compound; symmetry; case; method; remark; result
2H-VS2; -; -; r2SCAN+rVV10; -; calculated minimum vertical gap between the valence and conduction bands 0.81 eV
B6P; R-3m; P-site As, at the defect's most favorable μ limit; r2SCAN with HSE06 band edges; -; ΔEf(q = 0) with the Fermi energy at the VBM 0.10 eV
zinc-blende GaSb; -; defect pair of H at an interstitial site and a Sb vacancy; r²SCAN; "v_Sb–H_i(-1) can rearrange into a lower defect; v_Sb–H_i(-3) can rearrange into a lower defect; v_Sb–H_i can rearrange into a lower defect; at or just beyond a band edge in HSE06"; (3-/-) defect level above the top of the valence band 0.61 eV
NbAl3Ca3Si2O14; P321; Ca-site Li; r2SCAN with HSE06 band edges; -; emission linewidth at 300 K for electron capture by the 0 charge state 0.81 eV